Simulation summary

formula	symmetry	theory	E − E(P3m1) [meV/atom]
6H-SiC	P63mc	rVV10	-784.9